Calculated properties

Q: What does RPBE give for Rh-site Ge at the [1-10] symmetric tilt Σ3 (112) grain boundary in CsCl-type RhAl (solute coverage of one atom per 0.87 nm²) (remark: not checked against measurements)?
A: The E_seg at the most stable segregation site, relative to a substitutional site in bulk RhAl (negative if bound) is -1.14 eV.